Calculated properties

crystal & symmetry & system & theory & remark & result \\
\hline
Zn$_2$Hf$_3$ & P4/mmm, #123 & (101) surface plane, 9.5 Å film & r²SCAN & - & density of states within about 0.2 eV of the Fermi level 0.791 states/eV per atom \\
Ir$_3$Hf$_2$Mg & P4/mmm, #123 & (110) surface plane, 8.9 Å film & MACE-MPA-0 (machine-learned potential) & - & surface energy 1.47 J/m2 \\
CoIrMnGe & F-43m, #216 & Ag$_{Ir}$, 1 in 8 & r²SCAN & - & lattice constant a 5.953 Å; mean distance from the doped site to its 8 nearest neighbours 2.635 Å; change in volume per atom 1.508 % \\
IrLi$_4$O$_4$ & I4/m, #87 & - & GGA-PBEsol & not the ground state & lowest optical phonon at the zone centre (negative if imaginary) 176.8 cm⁻¹ \\
VCdO$_3$ & Pnma, #62 & (100) surface plane, 7.1 Å film & HSE & - & ionization energy 5.02 eV \\
MnFeRh4Al2 & P4/mmm & Co substituting for Mn, 1 in 4 & r²SCAN & - & substitution energy 1.20 eV \\
RuZrSi & Cc, #9 & neutral V$_{Si}$ (next to 6 Ru and 3 Zr), 36-atom cell, from the pure elements & HSE & doubtful: it includes the strain energy of another functional's geometry & formation energy 3.57 eV \\
ordered W$_{0.5}$Mo$_{0.5}$SSe & Pmm2, #25 & I$_{S}$ (next to 1 Mo and 2 W), 1 in 8 & r²SCAN+rVV10 & - & lattice constant a 3.260 Å; lattice constant b 13.06 Å; lattice constant c 5.645 Å; mean distance from the doped site to its 3 nearest neighbours 2.815 Å; change in volume per atom 3.570 % \\
Ca$_2$NaNSe & P4/mmm, #123 & - & r²SCAN & - & volume 20.6 Å³/atom \\
cubic perovskite MoBaO$_3$ & Pm-3m, #221 & Hf$_{Mo}$, 1 in 8 & GGA-PBEsol & doubtful & substitution energy -4.03 eV \\
In$_2$ZnS$_2$Se$_2$ & P1, #1 & I$_{Se}$ (site 2 of 2), 1 in 10 & DFT-LDA & doubtful: it includes the strain energy of another functional's geometry & substitution energy 0.88 eV \\
B$_2$NP & P-4m2, #115 & - & BEEF-vdW & - & formation energy -0.34 eV/atom \\